Simulation summary

Compound & Symmetry & System & Functional & Result \\
\hline
(10$\bar{1}$0)-oriented hexagonal LaSiO$_3$F surface & P$\bar{6}$2c, hexagonal & terminated by 2 O, with 2 La beneath & r2SCAN meta-GGA & energy of occupied surface states above the valence band maximum 0.11 eV; energy separation of unfilled surface states below the conduction-band bottom 0.71 eV; scalar surface stress ½ Tr f (positive if tensile) -0.4 N/m \\
(111)-oriented cubic Mn$_2$CoAl surface & F$\bar{4}$3m, cubic & terminated by half a plane of Mn, with Al beneath & r2SCAN meta-GGA & E$_{vac}$ − E$_F$ 3.8 eV \\
(001)-oriented monoclinic Ca$_4$Ru$_2$O$_9$ surface & P2$_1$/c, monoclinic & O-terminated, with O and O beneath, from the bulk band edges & r2SCAN meta-GGA & CBM depth below vacuum 4.2 eV \\
(114)-oriented tetragonal FePd$_7$ surface & I4/mmm, tetragonal & FePd$_7$-terminated, with FePd$_7$ beneath & r2SCAN meta-GGA & E$_{surf}$ 1.6 J/m^2 \\